DFT results

ScInO3 (P6_3cm), temperature: 300 by DFT-PBEsol -> lattice thermal conductivity in its best direction at 300 K by the Boltzmann equation in PBEsol 3.08 W/(m K), mean lattice thermal conductivity with one isotope of each element at 300 K by the Boltzmann equation in PBEsol 2.28 W/(m K), share of the heat-carrying phonons' scattering that is by four-phonon collisions at 300 K by the Boltzmann equation in PBEsol 14.4 %, free path beyond which half of the heat is carried at 300 K by the Boltzmann equation in PBEsol 17.0 nm, lattice thermal conductivity along a at 300 K by the Boltzmann equation in PBEsol 1.85 W/(m K), lattice thermal conductivity along b at 300 K by the Boltzmann equation in PBEsol 1.85 W/(m K)
BeCdSn2P4 (I-4) by HSE06 with spin-orbit coupling where it matters, averaged at 300 K, over all directions -> mean hole mass in HSE06 0.42 mₑ
ZrMn6Sn6 (P6/mmm) by r2SCAN+DMFT at 600 K with a fixed double counting -> resistivity's change with a tenth of the assumed scattering rate 1 %, paramagnet's power factor at 600 K by DMFT 0.0 μW/(cm K²), paramagnet's electronic thermal conductivity at 600 K by DMFT 7.0 W/(m K)
Y8Ge5Se (I-4) by DFT (r2SCAN) -> formation energy -1.11 eV/atom